Computed values

## MgSb2Te4 [Fd-3m, cubic]
r2SCAN+rVV10 results
ρ: 5.34 g cm⁻³
formation energy with respect to competing phases: 87 meV per atom
cohesive energy per atom: 2.79 eV per atom

## Be8Hf9Te8 [Pmm2, orthorhombic]
r2SCAN+rVV10 results
ρ: 8.86 g cm⁻³
cohesive energy per atom: 5.03 eV per atom
total DOS at the Fermi energy: 0.242 per eV per atom